With MACE-MPA-0 (machine-learned potential), we obtain for In₂AlSb₃ [I4/mmm] ([110] axis strained uniaxially by -1.5%) a strain energy of 2.036 meV/atom and an axial stress under uniaxial loading (tensile positive) of -1.646 GPa.